Computed values

We ran HSE06 + SOC on CB electrons in InGeTe3 in No. 148 and found that its thermoelectric power (TEP) at 600 K with doping of 1e+18 per cubic centimetre is -587 μV/K, its thermoelectric power (TEP) at 600 K with doping of 1e+19 per cubic centimetre is -392 μV/K, its thermoelectric power (TEP) at 600 K with doping of 1e+20 per cubic centimetre is -212 μV/K and its thermoelectric power (TEP) at 600 K with doping of 1e+21 per cubic centimetre is -65 μV/K.